α-cristobalite SiO$_2$(101) surface with 4.9 single silanols/nm², etch step (*O)Si(OH)3 + H3PO4(g) → *OH + Si(OH)3(OPO(OH)2)(g) (H3PO4 breaking the last Si-O back bond; once the site has reacted with 2 H2O), 1.63 nm² cell | r2SCAN+rVV10 | barrier ZPE correction (referenced to the adsorbed initial state): -0.02 eV | transition-state ZPVE relative to that of the separated reactants: 0.05 eV | ZPE(adsorbed reactant state) − ZPE(separated reactants): 0.06 eV | ZPE correction to the reaction energy (separated reactants → separated products): -0.02 eV
Si$_{0.5}$Ge$_{0.5}$(100)-(2×1) slab with every dimer atom bonded to a single H, etch step (*Ge)2Ge(OH)2 + H2O(g) → (*Ge)Ge(OH)3 + *GeH (H2O breaking the Ge-Ge back bond; once the site has reacted with 1 H2O), 1.22 nm² cell | r2SCAN+rVV10 (remark: one random arrangement of the alloy) | ZPE correction to E$_a$ (from the adsorbed state): -0.18 eV | difference in zero-point vibrational energy between the transition state and the separated reactants: -0.06 eV | ZPE contribution to the adsorption energy of the unreacted adsorbed state: 0.12 eV | zero-point energy correction to the reaction energy, from separated reactants to product: 0.00 eV
CuCl$_2$ (001), ligand transfer Cl* + Al(CH3)3 → CH3* + AlCl(CH3)2, which hands CH3 to a top Cu atom (originally bonded to 4 Cl), 1.67 nm² cell | r2SCAN+rVV10 (remark: a lower magnetic state may exist; its electronic state is in doubt) | ZPE correction to E$_a$ (from the adsorbed state): -0.01 eV | difference in zero-point vibrational energy between the transition state and the separated reactants: 0.00 eV | ZPE contribution to the adsorption energy of the unreacted adsorbed state: 0.01 eV | ZPE correction to the reaction energy (separated reactants → separated products): 0.05 eV
hydroxylated wz-ZnO(0001) with 5.6 bridging OH per nm², reaction O-H* + SiH2Cl2 → O-SiH2Cl* + HCl (first ligand exchange), 1.08 nm² cell | r2SCAN+rVV10 (remark: a more strongly bound state lies off this path; the polar slab has an unscreened field; the saddle covers only part of the step) | zero-point vibrational contribution to the activation energy out of the adsorbed precursor state: -0.03 eV
(110) surface of RuAl with 4.0 terrace Br per nm², etch step *AlBr2 + *Br → AlBr3(g) (the Al is an adatom, and takes Br from the terrace), 1.00 nm² cell | r2SCAN+rVV10 (remark: r2SCAN+rVV10's magnetism here may be an artefact) | zero-point-energy contribution to the activation barrier: 0.00 eV | ΔZPE of reaction with the products at infinite separation: -0.02 eV
H-covered InN(0001), reaction GaH(g) + H* → GaH2* (insertion in a surface bond) at a surface In atom, H on three top atoms in four, 1.30 nm² cell | r2SCAN+rVV10 | zero-point vibrational contribution to the activation energy out of the adsorbed precursor state: -0.02 eV | change in the transition-state energy on including ZPE, versus separated reactants: 0.11 eV | change in the pre-reaction adsorption energy on including ZPE: 0.13 eV | zero-point energy correction to the reaction energy from the separated reactants to the product: 0.13 eV
hydrogen-passivated silicon (001) 2×1 surface at +1.5% strain parallel to the surface, reaction SiH4(g) + H* → SiH3* + H2(g) (exchange with a surface group; the molecule's Si atom gives one of its own H atoms to the leaving group, and takes the surface's) at a surface Si atom, 2.44 nm² cell | r2SCAN+rVV10 | zero-point vibrational contribution to the activation energy out of the adsorbed precursor state: -0.12 eV | change in the transition-state energy on including ZPE, versus separated reactants: -0.08 eV | change in the pre-reaction adsorption energy on including ZPE: 0.04 eV | ZPE correction to the reaction energy, separated reactants → separated products: -0.10 eV
H-covered 4H-SiC(0001), reaction SiH3(g) + H* → SiH4(g) (abstraction by a radical) at a surface Si atom, 0.98 nm² cell | r2SCAN+rVV10 | zero-point vibrational contribution to the activation energy out of the adsorbed precursor state: -0.10 eV | change in the transition-state energy on including ZPE, versus separated reactants: -0.08 eV | change in the pre-reaction adsorption energy on including ZPE: 0.01 eV | ZPE correction to the reaction energy, separated reactants → separated products: 0.03 eV
hydroxylated bixbyite In$_2$O$_3$(111), OH_br density = 3.4 nm⁻² (br = bridging), reaction O-H* + O-Sn(NMe2)3* → (O)2Sn(NMe2)2* + HNMe2 (later ligand exchange; following O-H* + Sn(NMe2)4 → O-Sn(NMe2)3* + HNMe2; the grafted Sn is bonded to one O of the surface), 1.78 nm² cell | r2SCAN+rVV10 (remark: the saddle covers only a later part of the step) | ZPE contribution to the activation energy: 0.04 eV
Ir(111) with a terrace F coverage of 1.0 nm⁻², etch step *IrF3 + *F → IrF4(g) (the Ir is an adatom, and takes F from the terrace), 1.02 nm² cell | r2SCAN+rVV10 (remark: a structure isn't fully relaxed) | zero-point-energy contribution to the activation barrier: -0.02 eV
2×1-reconstructed Ge(001), otherwise H-terminated, reaction Cl* + H* → HCl(g) (recombinative desorption; both atoms leave one Ge atom) with both atoms from the first of two neighbouring top atoms that aren't dimerised (GeH-Cl and SnH-H), 2.56 nm² cell | r2SCAN+rVV10 | ZPE contribution to the activation energy: -0.10 eV | ΔZPE of reaction (to separated products): -0.05 eV
β-Si3N4(0001) with 6.0 NH2 and 6.0 NH per nm², etch step (*N)2(*NH)GeF + H2O(g) → (*N)2GeF(OH)···*NH2 (H2O adding across the Ge-N back bond (to *NH); Ge in place of the reacting Si atom), 1.50 nm² cell | r2SCAN+rVV10 | barrier ZPE correction (referenced to the adsorbed initial state): -0.07 eV | transition-state ZPVE relative to that of the separated reactants: 0.01 eV | ZPE(adsorbed reactant state) − ZPE(separated reactants): 0.07 eV | ZPE correction to the reaction energy (separated reactants → product): 0.14 eV